| Formula | Space group | Case | Theory | Remark | Energy of substitution [eV] |
|---|---|---|---|---|---|
| Sr₂CaPt₇Al₂ | C2/m | point defect Zn(Al), site fraction 1/6 | MACE-MPA-0 (machine-learned potential) | - | 1.05 |
| CaYSn2 | P4/mmm | Ge substituting for Sn, 1 in 16 | GGA-PBEsol | - | 0.26 |
| Nb₆Mo₅Ge | C2/m | point defect Ta(Mo) (site 3 of 3), site fraction 1/10 | r2SCAN-L | doubtful: it includes the strain energy of another functional's geometry | 0.25 |
| Zr₃GaN | Cmcm | point defect H(N), site fraction 1/6 | MACE-MPA-0 (machine-learned potential) | - | 3.23 |
| AgHg₂InTe₄ | I-42m | point defect Li(Hg), site fraction 1/8 | DFT-LDA | doubtful: it includes the strain energy of another functional's geometry | -0.99 |
| tetragonal ZnV₂O₄ | - | point defect Se(Zn), site fraction 1/4 | GGA-PBEsol | not the ground state | 3.45 |
| Sr₂Pt₃AgSn₄ | P-4m2 | point defect Pd(Pt) (4-fold site), site fraction 1/12 | r2SCAN meta-GGA | - | 0.15 |
| Hf2Mn3Fe | R-3m | Ni substituting for Mn, 1 in 12 | MACE-MPA-0 (machine-learned potential) | - | -0.15 |
| AgSbS₂ | P-1 | point defect Cd(Ag) (2-fold site), site fraction 1/8 | WC | doubtful: it includes the strain energy of another functional's geometry | 0.08 |
| α-TeO₂ | P4₁2₁2 | point defect Cd(Te), site fraction 1/16 | GGA-PBEsol | - | 2.18 |
| NbAu₂ | P6/mmm | point defect Zn(Au), site fraction 1/18 | HSE06 hybrid DFT | - | -0.10 |
| Al₃NP₂ | Imm2 | point defect Zn(Al) (next to 2 N), site fraction 1/27 | PET-OMAD-S (machine-learned potential) | - | 1.41 |
| ZrTi6Sn4 | C2/m | Al substituting for Sn (12-fold site), 1 in 12 | r2SCAN+SOC | doubtful: it includes the strain energy of another functional's geometry | 0.59 |
| Cd4ZnSe2Te3 | C2 | Sb substituting for Te (site 3 of 3), 1 in 9 | DFT-LDA | doubtful: it includes the strain energy of another functional's geometry | 1.57 |
| CaZr₂TeO₈ | Cmmm | point defect Y(Ca), site fraction 1/4 | r2SCAN meta-GGA | - | -0.91 |
| RhTeBr | - | O substituting for Br in a sheet, 1 in 12 | HSE06 hybrid DFT | - | 1.47 |
| TaP | I4₁md | point defect Hf(Ta), site fraction 1/18 | PET-OMat-S+D3(BJ) (machine-learned potential) | - | -0.44 |
| β-Lu₂Si₂O₇ | - | point defect Cu(Si), site fraction 1/6 | r2SCAN+rVV10 | doubtful: it includes the strain energy of another functional's geometry | 10.60 |
| Cr2B | I4/mcm | C substituting for B, 1 in 8 | HSE06 hybrid DFT | doubtful: it includes the strain energy of another functional's geometry | 1.17 |
| TiCu₆GeSe₈ | I-4m2 | point defect Te(Se) (next to 3 Cu and 1 Ti), site fraction 1/16 | GGA-PBEsol | - | 0.45 |
| face-centered cubic Rh | - | point defect Ir(Rh), site fraction 1/27 | GGA-PBEsol | - | -0.10 |
| Cd4Hg3S5Se2 | Cm | I substituting for Se (next to 3 Cd and 1 Hg), 1 in 6 | DFT-LDA | doubtful: it includes the strain energy of another functional's geometry | 0.13 |
| stannite Cu₂HgSiTe₄ | - | point defect Ni(Cu), site fraction 1/10 | DFT-LDA | - | 0.65 |
| alpha-GeSe | Pnma | point defect Fe(Ge), site fraction 1/16 | SOGGA11 | doubtful: it includes the strain energy of another functional's geometry | 0.61 |